At the r2SCAN level, Y2Te4O11 in C2/c (at 300 K) shows a median mean free path Λ of thermal energy carriers of 28 nm, a v_median of heat-carrying phonons of 2.5 km/s and a median phonon scattering time for heat-carrying modes of 11 ps.
According to r2SCAN, orthorhombic Sr2LaTaN4 in Pmn21 (at 600 kelvin) has a median mean free path Λ of thermal energy carriers of 21 nm, a v_median of heat-carrying phonons of 2.4 km/s and a median phonon scattering time for heat-carrying modes of 8.1 ps.